First-principles data

Compound & Case & Theory & Remark & Result \\
\hline
clean (110) surface of molybdenum & bis(acetylacetonato)dioxomolybdenum adsorbed on a full inhibitor layer of (dimethylamino)trimethylsilane (bound by SiMe3(NMe2) → SiC5H14N* + ½ H2; 2.0 per nm²), surface cell area 1.54 nm² & transition-state theory on r2SCAN+rVV10 & not checked against measurements; the inhibitors move aside, over an unknown barrier; with estimated vibrations & activation energy for molecular desorption from the Arrhenius equation at 250 °C 3.80 eV; log₁₀ of the Arrhenius prefactor for desorption of the intact molecule, in s⁻¹, at 250 °C 22.2; common logarithm of k$_{des}$ in s⁻¹ for the molecularly adsorbed species leaving intact at 150 °C -23.1; common logarithm of k$_{des}$ in s⁻¹ for the molecularly adsorbed species leaving intact at 250 °C -14.4; common logarithm of k$_{des}$ in s⁻¹ for the molecularly adsorbed species leaving intact at 350 °C -8.6 \\
gaseous Mo(allyl)(CO)⁻ & triplet, anion of: (allyl)(carbonyl)molybdenum & r2SCAN-D4//ωB97X-D3(BJ) & the singlet is spin-contaminated, so the true gap is probably about twice this; a ground state's spin is unsure & relative electronic energy of the singlet (triplet = 0) 0.08 eV \\
reaction Zn(hfac)* → Zn* + hfac* on Rh(111) & hfac: hexafluoroacetylacetonate & optB88-vdW//rev-vdW-DF2 & the same calculation in rev-vdW-DF2 missed its lab check & activation energy (E$_{a}$) relative to the adsorbed reactant state 0.21 eV \\
the reaction Ni(EtCp)2* + H* → Ni(EtCp)* + EtCpH* on Si-terminated NiSi2(111) & EtCpH: 1-ethylcyclopentadiene & RPBE//rev-vdW-DF2 & the path may rise further; only an estimate, as no saddle converged & ΔE‡ from the separately adsorbed reactants 1.11 eV \\
amorphous SiO2 with 4.1 OH per nm² & reaction O-H* + MoO2Cl2 → O-MoO2Cl* + HCl at a full inhibitor layer of 1,3-diisopropylimidazol-2-ylidene (bound by IiPr + H* → C9H17N2*; 0.7 per nm²), 1.45 nm² cell & optB88-vdW//r2SCAN+rVV10 & not checked against measurements; one patch of a glass that a learned potential made; the slab has a lower form & reaction energy between isolated reactants and isolated products -0.81 eV \\
a-In-Ga-O (In:Ga = 3:1) containing an H_i defect & charge +1, hydroxyl O bonded to Ga at 2.15 Å and In at 2.18 and 2.33 Å, next O at 1.87 Å from H & DFT (r2SCAN) & a learned potential made the glass; this method's wavenumbers just missed their lab check & O-H stretching frequency in the harmonic approximation 3460 cm⁻¹; d_O-H 0.981 Å; q$_{Bader}$(H) 0.59 e \\
amorphous Ga-Zn oxide (Ga:Zn = 5:1) & Ga atom (neighbours O at 1.81, 1.83, 1.85 and 1.86 Å; nearest metal Zn at 2.83 Å; 2.97 Å from the defect) at interstitial H (charge 0; as H on metal; nearest metals Zn at 1.9 Å, Ga at 2.2 Å, Ga at 2.8 Å, Ga at 2.9 Å and Ga at 3.0 Å) & DFT (r2SCAN) & a learned potential made the glass; this form is never the stable one in HSE06 & s-projected atomic spin population (PAW sphere) -0.001 electrons; p-projected spin density integrated over the atomic PAW sphere -0.001 electrons; spin-up minus spin-down d occupation in the atom's PAW sphere 0.001 electrons \\
gas-phase dissociation Se(OH)(OEt) → Se(OEt) + OH & - & CCSD(T)//ωB97X-D3(BJ) & not checked against measurements & bond dissociation energy at 0 K 2.90 eV \\